Simulation summary

formula	symmetry	method	remark	E<sub>f</sub> [eV per atom]
Ni<sub>2</sub>CuAl<sub>3</sub>	#164	HSE06	-	-0.58
CdLaCuGa<sub>2</sub>	#119	SOGGA11	-	-0.43
Ga<sub>2</sub>S<sub>2</sub>Te	#109	r²SCAN+D4	-	-0.74
SrGa3Si	I4mm	r2SCAN	-	-0.38
Mg<sub>2</sub>MoWSe<sub>8</sub>	#5	rVV10	-	-0.44
Li2Ag2TiS4	C222	PET-MAD-S 1.6 (machine-learned potential)	-	-0.94
ZrWAlC	#164	r2SCAN	-	-0.37
Ti<sub>2</sub>AlC	#160	WC	doubtful: it includes the strain energy of another functional's geometry	-0.75
CsZnP	#194	LDA	doubtful: it includes the strain energy of another functional's geometry	-0.44
trigonal ordered Rb$_{0.5}$Li$_{2.5}$Bi	P3m1, #156	SG4	-	-0.44
Sn<sub>2</sub>SiGe<sub>5</sub>	#8	PBEsol	-	0.08
K<sub>2</sub>Ga<sub>2</sub>S<sub>2</sub>TeSe	#6	PBEsol	-	-0.72
Pr2Co3CuB4	C222	PBEsol	-	-0.39
Sr2RuTlO6	Fm-3m	SevenNet-0 (machine-learned potential)	not the ground state	-1.62
Ti<sub>2</sub>CO	#160	MACE-MPA-0 (machine-learned potential)	-	-1.77
RbLiCdO<sub>2</sub>	#12	r2SCAN	-	-1.48
GaAl<sub>2</sub>As<sub>3</sub>	#71	rSCAN	doubtful: it includes the strain energy of another functional's geometry	-0.19
Ca<sub>5</sub>Se<sub>4</sub>Te	#87	PET-OMAD-S+D3(BJ) (machine-learned potential)	-	-2.01
Cs<sub>2</sub>Ni<sub>4</sub>Se<sub>3</sub>S	#38	optB86b-vdW	doubtful: it includes the strain energy of another functional's geometry	-0.60
MnCo<sub>2</sub>	#227	SevenNet-0 (machine-learned potential)	-	0.14
AuCu<sub>7</sub>	#225	PET-OMat-S (machine-learned potential)	-	0.00
lithium indium disulfide (LiInS<sub>2</sub>)	#166	RPA@r²SCAN	-	-1.17
Mn<sub>3</sub>Ni	#221	LAK	doubtful: a missing or small moment may come from starting with too little spin, or none	0.88
Ca<sub>2</sub>Mg<sub>3</sub>Pd<sub>2</sub>	#12	PET-OMat-S (machine-learned potential)	-	-0.53